Computed values

crystal & symmetry & system & method & relative coherence contribution to the lattice thermal conductivity at 300 K (BTE, r2SCAN, one element's mass changed) [%] & four-phonon contribution to the total scattering rate of heat-carrying phonons at 300 K with one element's mass modified (BTE, r2SCAN) [%] & κ-weighted median phonon MFP at 300 K with mass substitution on one element (Boltzmann transport, r2SCAN meta-GGA) [nm] & κL along a at 300 K (BTE, r2SCAN, one element's mass modified) [W m⁻¹ K⁻¹] & phonon thermal conductivity along the b axis at T = 300 K from r²SCAN Boltzmann transport calculations with the mass of one atomic species modified [W m⁻¹ K⁻¹] & phonon thermal conductivity in the c direction at 300 K from the BTE with r2SCAN force constants and one element assigned a different mass [W m⁻¹ K⁻¹] \\
\hline
rhombohedral Ac2S3 & R-3c & temperature: 300, mass of: Ac, mass: 114.8 & Boltzmann equation in r2SCAN, with Ac's mass set to 114.8 & 4.28 & 5.9 & 53.2 & 3.97 & 3.97 & 3.52 \\
monoclinic GaNbO4 & C2/m & temperature: 300, mass of: Ga, mass: 27.0 & Boltzmann equation in r2SCAN, with Ga's mass set to 27 & 5.08 & 6.3 & 63.2 & 8.15 & 12.88 & 9.56 \\
orthorhombic MgIn2GeN4 & Pmn2_1 & temperature: 300, mass of: N, mass: 70.0 & Boltzmann equation in r2SCAN+rVV10, with N's mass set to 70 & 0.43 & 4.1 & 194.0 & 30.72 & 27.10 & 31.00 \\
monoclinic BiWSbO6 & C2 & temperature: 300, mass of: Sb, mass: 209.0 & Boltzmann equation in r2SCAN, with Sb's mass set to 209 & 17.27 & 11.7 & 4.9 & 1.63 & 3.12 & 3.64 \\
Cd3Hf2O7 & Cmc21 & temperature: 300, mass of: Hf, mass: 91.2 & Boltzmann equation in r2SCAN, with Hf's mass set to 91.2 & 20.64 & 21.8 & 24.1 & 2.42 & 2.74 & 2.75 \\
orthorhombic Ca2ZnO3 & Cmc2_1 & temperature: 300, mass of: Zn, mass: 200.0 & Boltzmann equation in r2SCAN, with Zn's mass set to 200 & 3.70 & 5.3 & 66.3 & 5.93 & 6.10 & 12.66 \\
monoclinic AgZnGaTe3 & Cm & temperature: 300, mass of: Ag, mass: 63.5 & Boltzmann equation in r2SCAN, with Ag's mass set to 63.5 & 1.49 & 22.6 & 79.9 & 3.80 & 4.48 & 3.58 \\
tetragonal Cu3Ga3SiSe8 & P-4 & temperature: 300, mass of: Se, mass: 127.6 & Boltzmann equation in r2SCAN, with Se's mass set to 127.6 & 1.48 & 11.6 & 150.2 & 6.23 & 6.23 & 7.19 \\
monoclinic ScAl3N4 & Cm & temperature: 300, grain: 20, mass of: Al, mass: 69.7 & Boltzmann equation in r2SCAN, with Al's mass set to 69.7 & 0.00 & 2.0 & 139.8 & 68.46 & 90.64 & 61.35 \\
chalcopyrite CuGaTe2 & - & temperature: 300, mass of: Cu, mass: 7.0 & Boltzmann equation in r2SCAN+rVV10, with Cu's mass set to 7 & 0.00 & 18.0 & 570.3 & 28.36 & 28.36 & 26.70 \\
CuHg2AlTe4 & I-4 & temperature: 300, mass of: Hg, mass: 65.4 & Boltzmann equation in r2SCAN+rVV10, with Hg's mass set to 65.4 & 4.61 & 29.3 & 65.5 & 2.11 & 2.11 & 2.06 \\
tetragonal MgCdSi2P4 & I-4 & temperature: 300, mass of: P, mass: 74.9 & Boltzmann equation in r2SCAN, with P's mass set to 74.9 & 0.52 & 8.3 & 290.9 & 13.70 & 13.70 & 12.78 \\
chalcopyrite CuAlTe2 & - & temperature: 300, mass of: Cu, mass: 27.0 & Boltzmann equation in r2SCAN, with Cu's mass set to 27 & 0.62 & 21.3 & 431.8 & 26.15 & 26.15 & 25.00 \\
orthorhombic SiAs2 & - & temperature: 300, mass of: Si, mass: 72.6 & Boltzmann equation in r2SCAN+rVV10, with Si's mass set to 72.6 & 0.43 & 8.0 & 83.3 & 5.33 & 1.65 & 37.14 \\
hexagonal InGaO3 & P6_3/mmc & temperature: 300, mass of: Ga, mass: 190.0 & Boltzmann equation in r2SCAN, with Ga's mass set to 190 & 1.32 & 3.7 & 110.0 & 22.64 & 22.64 & 18.79 \\
ZnSb2O6 & P42/mnm & temperature: 300, mass of: Zn, mass: 121.8 & Boltzmann equation in r2SCAN, with Zn's mass set to 121.8 & 1.93 & 6.9 & 69.9 & 14.42 & 14.42 & 15.34 \\
wurtzite-derived Zn3MoN4 & - & temperature: 300, mass of: Mo, mass: 183.8 & Boltzmann equation in r2SCAN, with Mo's mass set to 183.8 & 0.54 & 8.3 & 203.5 & 35.16 & 32.01 & 39.09 \\
pseudobrookite Sc2TiO5 & - & temperature: 300, mass of: Sc, mass: 175.0 & Boltzmann equation in r2SCAN, with Sc's mass set to 175 & 5.06 & 5.7 & 55.4 & 8.86 & 6.31 & 9.02 \\
monoclinic MgP2O6 & C2/c & temperature: 300, mass of: Mg, mass: 65.4 & Boltzmann equation in r2SCAN, with Mg's mass set to 65.4 & 4.61 & 14.5 & 13.6 & 4.79 & 4.81 & 11.42 \\
CuGa2AsTe2 & I-4m2 & temperature: 300, mass of: As, mass: 127.6 & Boltzmann equation in r2SCAN+rVV10, with As's mass set to 127.6 & 0.54 & 16.6 & 205.6 & 18.71 & 18.71 & 12.21 \\
rhombohedral Mg2TeSe & R3m & temperature: 300, mass of: Mg, mass: 112.4 & Boltzmann equation in r2SCAN+rVV10, with Mg's mass set to 112.4 & 0.79 & 13.7 & 79.2 & 7.54 & 7.54 & 6.73 \\
trigonal AlSiO3 & P-31m & temperature: 300, mass of: Al, mass: 69.7 & Boltzmann equation in r2SCAN, with Al's mass set to 69.7 & 1.00 & 2.0 & 283.1 & 64.00 & 64.00 & 33.57 \\
orthorhombic Mg2TaN3 & Cmc2_1 & temperature: 300, mass of: Ta, mass: 24.3 & Boltzmann equation in r2SCAN, with Ta's mass set to 24.3 & 0.69 & 3.1 & 98.6 & 43.44 & 47.62 & 56.91 \\
Mg3ZnS4 & Pmn21 & temperature: 300, grain: 20, mass of: S, mass: 21.4 & Boltzmann equation in r2SCAN, with S's mass set to 21.4 & 1.58 & 8.5 & 167.9 & 15.02 & 13.46 & 14.80 \\
tetragonal Al2SiS & I-42d & temperature: 300, mass of: S, mass: 79.0 & Boltzmann equation in r2SCAN, with S's mass set to 79 & 0.78 & 7.5 & 98.9 & 20.25 & 20.25 & 19.01 \\
orthorhombic SrAl2S4 & Cccm & temperature: 300, grain: 20, mass of: Sr, mass: 300.0 & Boltzmann equation in r2SCAN, with Sr's mass set to 300 & 3.00 & 10.0 & 20.4 & 8.44 & 1.95 & 1.96 \\
rhombohedral CaHgO2 & R-3m & temperature: 300, mass of: Hg, mass: 40.0 & Boltzmann equation in r2SCAN, with Hg's mass set to 40 & 0.80 & 7.4 & 50.6 & 18.41 & 18.41 & 27.51 \\
MgHgTe2 & I-42d & temperature: 300, mass of: Hg, mass: 24.3 & Boltzmann equation in r2SCAN+rVV10, with Hg's mass set to 24.3 & 7.48 & 34.1 & 45.6 & 1.98 & 1.98 & 1.77 \\
tetragonal AgCuCdSiSe4 & I-4 & temperature: 300, mass of: Se, mass: 127.6 & Boltzmann equation in r2SCAN, with Se's mass set to 127.6 & 9.71 & 24.9 & 43.3 & 1.27 & 1.27 & 0.99 \\
SrY2O4 & Cmcm & temperature: 300, mass of: Y, mass: 300.0 & Boltzmann equation in r2SCAN, with Y's mass set to 300 & 4.17 & 8.6 & 23.9 & 9.58 & 5.18 & 4.51 \\
CaMg2As2 & P-3m1 & temperature: 300, grain: 20, mass of: Ca, mass: 87.6 & Boltzmann equation in r2SCAN, with Ca's mass set to 87.6 & 1.06 & 10.1 & 30.1 & 6.03 & 6.03 & 5.93 \\
MgHgZn2Se4 & I-42m & temperature: 300, mass of: Hg, mass: 65.4 & Boltzmann equation in r2SCAN, with Hg's mass set to 65.4 & 3.00 & 26.0 & 64.8 & 4.53 & 4.53 & 3.56 \\